## Ba2ZrO4 (001)/TiO2 (100) (P42/mnm)
r2SCAN+rVV10 results
work per unit area to separate the interface into two free surfaces: 0.429 J/m2
shortest distance across the interface: 2.96 Å
dipole potential step across the interface: -1.45 eV

## RuO2 (110)/LaSF (001)
r2SCAN+rVV10 results
remark: this method failed a lab check: work of separation
work per unit area to separate the interface into two free surfaces: 1.06 J/m2

## Im-3m Na(100) on Pm-3m NdCd(110), fit 2
r2SCAN+rVV10 results
work per unit area to separate the interface into two free surfaces: 0.797 J/m2
shortest distance across the interface: 3.10 Å
Φ(Na) − Φ(NdCd): -0.857 eV

## InTlS2 (R-3m, no. 166)
r2SCAN results
incompressibility: 54 GPa

## AlInP2 (112) [zincblende (110)]/Sc2O3 (110) stack
r2SCAN+rVV10 with HSE06 band edges results
valence band offset Ev(AlInP2) − Ev(Sc2O3): 2.57 eV
conduction band offset Ec(AlInP2) − Ec(Sc2O3): -0.931 eV

## PtF4 (100)/AlP (110)
r2SCAN+rVV10 results
work per unit area to separate the interface into two free surfaces: 3.21 J/m2
shortest distance across the interface: 1.62 Å
dipole potential step across the interface: 4.32 eV

## Hf (0001)/CoSn2 (100)
r2SCAN+rVV10 results
work per unit area to separate the interface into two free surfaces: 2.53 J/m2
shortest distance across the interface: 2.85 Å
Φ(Hf) − Φ(CoSn2): 0.247 eV

## interface of GaAs1−xSbx (x = 0.25) with In0.5625Al0.25Ga0.1875As0.9375Sb0.0625 on AlAs0.875Sb0.125(001)
HSE06 + SOC results
conduction band offset Ec(In0.5625Al0.25Ga0.1875As0.9375Sb0.0625) − Ec(GaAs0.75Sb0.25): -0.163 eV
valence band offset Ev(GaAs0.75Sb0.25) − Ev(In0.5625Al0.25Ga0.1875As0.9375Sb0.0625): 0.206 eV
calculated Eg(GaAs0.75Sb0.25): 0.887 eV
calculated Eg(In0.5625Al0.25Ga0.1875As0.9375Sb0.0625): 0.930 eV

## interface of InxAl1−xN (x = 0.1875) with AlxGa1−xN (x = 0.5625) on GaN(0001)
HSE06 + SOC results
conduction band offset Ec(Al0.5625Ga0.4375N) − Ec(In0.1875Al0.8125N): 0.374 eV
calculated Eg(Al0.5625Ga0.4375N): 4.22 eV

## Fm-3m Cs2TeCl6(111) on P63mc CdSe(10-10)
r2SCAN+rVV10 results
work per unit area to separate the interface into two free surfaces: 0.214 J/m2
shortest distance across the interface: 2.74 Å
dipole potential step across the interface: -0.852 eV

## PtF4 (100)/SnS2 (0001) stack
r2SCAN+rVV10 with HSE06 band edges results
valence band offset Ev(PtF4) − Ev(SnS2): -1.90 eV
conduction band offset Ec(PtF4) − Ec(SnS2): -0.884 eV

## TiAl3 (001)/La3TaO7 (100)
r2SCAN+rVV10 results
shortest distance across the interface: 1.83 Å

## a-Al0.7Zn0.3O0.98N0.25/GaN stack
r2SCAN results
remark: a learned potential made the glass
dielectric layer mass density: 3.46 g/cc
insulator's high-frequency relative permittivity ε∞: 3.17

## R-3m La2GeI2(0001) on Fm-3m BaF2(111)
r2SCAN+rVV10 results
work per unit area to separate the interface into two free surfaces: 0.269 J/m2
shortest distance across the interface: 3.55 Å
dipole potential step across the interface: -0.0611 eV

## Pmc21 InGaN2(010) [wurtzite (10-10)] on I4/mmm Ba4Sb2O(001)
r2SCAN+rVV10 results
work per unit area to separate the interface into two free surfaces: 1.63 J/m2
shortest distance across the interface: 2.54 Å
dipole potential step across the interface: 1.28 eV

## PrOI (001)/Ge (100) stack, coincidence cell 3
r2SCAN+rVV10 with HSE06 band edges results
remark: 4f levels left out
valence band offset Ev(PrOI) − Ev(Ge): -2.54 eV
conduction band offset Ec(PrOI) − Ec(Ge): 1.11 eV

## Pd (111)/orthorhombic perovskite-type YAlO3 (001) stack
r2SCAN+rVV10 results
remark: this method failed a lab check: a work of adhesion's change between two substrates
reversible work per unit area to separate the interface into two free surfaces: 1.50 J/m2
metal–substrate work of adhesion Wa (not exceeding 2σ_metal): 1.50 J/m2
contact angle: 102 deg

## R-3m AgInO2(01-12) on P21/c TaON(11-1)
r2SCAN+rVV10 with HSE06 band edges results
valence band offset Ev(AgInO2) − Ev(TaON): -0.0826 eV
conduction band offset Ec(AgInO2) − Ec(TaON): -1.54 eV

## Ba2ZrO4 (110)/Sb2S3 (101)
r2SCAN+rVV10 results
work per unit area to separate the interface into two free surfaces: 0.552 J/m2
shortest distance across the interface: 1.95 Å
dipole potential step across the interface: -0.880 eV

## Au (111)/AlF3 (10-11), coincidence cell 2
r2SCAN+rVV10 results
shortest distance across the interface: 2.87 Å
dipole potential step across the interface: -0.255 eV

## Au (111)/Cu3Ge (100)
r2SCAN+rVV10 results
work per unit area to separate the interface into two free surfaces: 2.47 J/m2
shortest distance across the interface: 2.49 Å
Φ(Au) − Φ(Cu3Ge): 0.201 eV

## Na4OI2 (001)/SnO2 (110) stack
r2SCAN+rVV10 with HSE06 band edges results
valence band offset Ev(Na4OI2) − Ev(SnO2): 2.16 eV
conduction band offset Ec(Na4OI2) − Ec(SnO2): 3.03 eV

## Ni2B (101)/MnPt (001), coincidence cell 3
r2SCAN+rVV10 results
shortest distance across the interface: 2.26 Å

## MgCdO2 (R-3m)
r2SCAN results
calculated density: 6.27 g/cc
energy above the lowest-energy combination of other phases: 59 meV atom⁻¹
E_coh: 4.17 eV per atom

## Tc on amorphous HfO2
r2SCAN results
remark: a learned potential made the glass; this method failed a lab check: effective work function on HfO₂
effective work function (EWF): 4.04 eV

## NdSb (100)/Ca2SnO4 (101)
r2SCAN+rVV10 results
remark: this method failed a lab check: work of separation
work per unit area to separate the interface into two free surfaces: 0.871 J/m2

## CoF2 (100)/MgAl2O4 (110) stack
r2SCAN+rVV10 with HSE06 band edges results
valence band offset Ev(CoF2) − Ev(MgAl2O4): -0.659 eV
conduction band offset Ec(CoF2) − Ec(MgAl2O4): -2.96 eV

## tetragonal HfO2 (100)/trigonal La2O3 (0001) stack
r2SCAN+rVV10 with HSE06 band edges results
valence band offset Ev(HfO2) − Ev(La2O3): -0.420 eV
conduction band offset Ec(HfO2) − Ec(La2O3): 0.611 eV

## Mo2B (001)/W2B (001)
r2SCAN+rVV10 results
work per unit area to separate the interface into two free surfaces: 7.15 J/m2
shortest distance across the interface: 2.15 Å
Φ(Mo2B) − Φ(W2B): 0.00783 eV

## 2D heterostructure PtSTe/HfS3
r2SCAN+rVV10 with HSE06 band edges results
conduction band offset Ec(PtSTe) − Ec(HfS3): 0.835 eV

## TiTe2 (0001)/MgS (100)
r2SCAN+rVV10 results
remark: this method failed a lab check: work of separation
work per unit area to separate the interface into two free surfaces: 0.291 J/m2

## ZnAl2Te4 (001)/tetragonal GeO2 (110) stack, coincidence cell 2
r2SCAN+rVV10 with HSE06 band edges results
valence band offset Ev(ZnAl2Te4) − Ev(GeO2): 3.84 eV
conduction band offset Ec(ZnAl2Te4) − Ec(GeO2): 2.29 eV